TM run on bismuth iron oxide in #6 (remark: not the ground state) finished: E_f = -1.3 eV per atom
N12 run on BiFr2H6Rb in #225 finished: harmonic mean of the directional hole effective masses = 1.039 m_e
DFT-LDA run on silicon(IV) fluoride in #217 finished: calculated E_gap = 7.5 eV
PET-MAD-S 1.6 (machine-learned potential) run on MoN3Ta2 in #155, -1% uniaxial deformation along [0001] finished: strain energy per atom = 1.624 meV/atom, stress along the uniaxial loading direction (positive for tension) = -5.080 GPa
MS1 run on tricobalt nitride in #182, -2.25% equibiaxial strain in (11-20) finished: net magnetization = 0.8 μB per atom
r2SCAN meta-GGA run on FeInRh2 in #166, -1% equibiaxial strain in (0001) (remark: not the ground state) finished: cell length a = 4.340 Å, c-axis lattice parameter = 10.87 Å, crystal density = 10.58 g/cm³, avg. NN distance rNN = 2.661 Å, shortest bond length from In to its first coordination sphere = 2.673 Å, first-shell In bond distance (max.) = 2.694 Å
optB86b-vdW run on Ge2MoSb2Zr in #99 finished: calculated E_gap = 0.0 eV
r2SCAN meta-GGA run on HfSeTe in #216 finished: average volume per atom = 29 Å³ per atom
DFT-LDA run on Ag2Te4TiZn in #82 finished: calculated E_gap = 0.4 eV
HSE03 run on CoPt8 in #139 finished: net magnetization = 0.5 μB per atom
DFT (PBEsol) run on LaNi3Si in #99 finished: (ρλ)_ab = 12.83 10⁻¹⁶ Ω m², product of resistivity and electron mean free path along the c direction = 12.20 10⁻¹⁶ Ω m², Voigt-Reuss-Hill Poisson ratio ν_VRH = 0.357, polycrystalline longitudinal elastic wave velocity vl = 4.975 km s⁻¹, transverse acoustic velocity vT in polycrystalline form = 2.344 km s⁻¹, Debye temperature derived from elastic moduli = 316.2 K
DFT (PBEsol) run on Li2Na2P2Sr in #166 finished: harmonic mean of the directional hole effective masses = 0.404 m_e, G_VRH = 29.49 GPa, Young's modulus E in the Hill approximation = 70.01 GPa, stiffness matrix element C11 = 87.89 GPa, stiffness matrix element C12 = 18.45 GPa